Calculated properties

DFT (PBEsol) run on cubic SmN (Fm3̄m) finished: PBEsol bandgap without the f bands for the valence state in the Hubbard-I approximation = 0.0 eV